amorphous InGaZnO4 (cooled at 270 K/ps), Zn atom (neighbours O at 1.92, 2.07, 2.07, 2.09 and 2.12 Å; nearest metal Zn at 3.02 Å; 4.39 Å from the defect) at interstitial H (charge 0; as H on metal; nearest metals Zn at 1.8 Å, Ga at 2.0 Å, Zn at 2.7 Å, In at 3.1 Å and Ga at 3.1 Å)
functional: r²SCAN
remark: a learned potential made the glass; the structure isn't a minimum in HSE06; the isotropic part lacks core polarization; this form is never the stable one in HSE06
zinc-67 isotropic hyperfine constant: -4.9 MHz
smallest-magnitude principal value of the ⁶⁷Zn hyperfine tensor: -3.6 MHz
⁶⁷Zn hyperfine tensor eigenvalue of second-largest magnitude: -4.6 MHz
principal ⁶⁷Zn hyperfine coupling constant of largest magnitude: -6.6 MHz

amorphous In-Zn-O with In:Zn = 1:2, Zn atom (neighbours O at 1.95, 1.97, 2.02 and 2.03 Å; H at 1.68 Å; nearest metal Zn at 2.84 Å; 1.68 Å from the defect) at interstitial H (charge 0; as H on metal; nearest metals Zn at 1.7 Å, In at 2.4 Å, Zn at 2.8 Å, In at 2.9 Å and Zn at 3.1 Å)
functional: r²SCAN
remark: a learned potential made the glass; the structure isn't a minimum in HSE06; the isotropic part lacks core polarization; this form is never the stable one in HSE06
zinc-67 isotropic hyperfine constant: -67.2 MHz
smallest-magnitude principal value of the ⁶⁷Zn hyperfine tensor: -43.5 MHz
⁶⁷Zn hyperfine tensor eigenvalue of second-largest magnitude: -69.3 MHz
principal ⁶⁷Zn hyperfine coupling constant of largest magnitude: -88.7 MHz

amorphous In-Zn-O with In:Zn = 1:1, Zn atom (neighbours O at 1.86, 1.93 and 2.12 Å; nearest metal In at 2.89 Å; 1.92 Å from the defect) at an O vacancy (charge +1; the missing O was bonded to 2 In and 2 Zn; nearest metals Zn at 1.9 Å, In at 2.0 Å, In at 2.1 Å, Zn at 2.3 Å and Zn at 3.1 Å)
functional: LAK on r2SCAN geometries
remark: not checked against measurements; a learned potential made the glass; it may ionize in a larger cell; the isotropic part lacks core polarization; this form is never the stable one in HSE06
zinc-67 isotropic hyperfine constant: 109 MHz
smallest-magnitude principal value of the ⁶⁷Zn hyperfine tensor: 99.0 MHz
⁶⁷Zn hyperfine tensor eigenvalue of second-largest magnitude: 104 MHz
principal ⁶⁷Zn hyperfine coupling constant of largest magnitude: 124 MHz

amorphous indium gallium zinc oxide with an atomic ratio of In:Ga:Zn = 1:1:4, Zn atom (neighbours O at 1.95, 2.10, 2.15, 2.16 and 2.19 Å; nearest metal Zn at 2.67 Å; 4.4 Å from the defect) at interstitial H (charge 0; as H on metal; nearest metals Zn at 1.7 Å, Zn at 1.7 Å, Zn at 3.3 Å, Ga at 3.4 Å and In at 3.5 Å)
functional: HSE06 on r2SCAN geometries
remark: a learned potential made the glass; the structure isn't a minimum in HSE06; the isotropic part lacks core polarization; this form is never the stable one in HSE06
zinc-67 isotropic hyperfine constant: -15.6 MHz
smallest-magnitude principal value of the ⁶⁷Zn hyperfine tensor: -14.6 MHz
⁶⁷Zn hyperfine tensor eigenvalue of second-largest magnitude: -15.1 MHz
principal ⁶⁷Zn hyperfine coupling constant of largest magnitude: -17.1 MHz